First-principles data

| formula | case | method | remark | lattice thermal conductivity at 200 K [W/(m K)] | lattice thermal conductivity at 400 K [W/(m K)] | lattice thermal conductivity at 600 K [W/(m K)] |
|---|---|---|---|---|---|---|
| ZnO (zinc(II) oxide) | Si substituting for Zn (Si_{Zn}), charge state +2, free-carrier scattering neglected, defect concentration 1 × 10²⁰ cm⁻³, directionally averaged | HSE06 (partly with r²SCAN force constants) + T-matrix and Boltzmann transport | the same calculation in r2SCAN missed its lab check on dopants that give free carriers; the defect's scattering is probably a little low | 58.1 | 28.0 | 18.2 |